Calculations on LiCu$_{2}$Al in #225 with r2SCAN yield a computed E$_{gap}$ of 0.0 eV.

Calculations on ZnBeI4 in I-4 with HSE06 yield a computed E$_{gap}$ of 4.3 eV.

With HSE06, we obtain for SiS$_{2}$ (silicon disulfide) in #115 a computed E$_{gap}$ of 2.7 eV.

With HSE06, we obtain for RbNa(IO$_{3}$)$_{2}$ in #146 a computed E$_{gap}$ of 4.3 eV.